Computed values

| formula | space group | system | method | result |
|---|---|---|---|---|
| Ir-Re compound IrRe₃ | Pm3̄m | - | r²SCAN-L | cell volume per atom 14.7 Å^3/atom |
| Ba2ZrPbO6 | Fm-3m | +1% uniaxial strain along [111] | WC | theoretical band-gap energy 2.32 eV |
| C1 K1 N4 Na3 Si1 | Cm | - | r2SCAN meta-GGA | theoretical density 2.142 g/cm³; average nearest-neighbor distance 1.843 Å; lattice parameter a 11.59 Å; unit cell dimension b 5.166 Å; lattice constant c 5.303 Å; ∠(a, c) of the conventional cell 94.38 degrees |
| Ge1 O4 Ti1 | I4̄m2 | - | HSE06 hybrid DFT | cell volume per atom 10.9 Å^3/atom |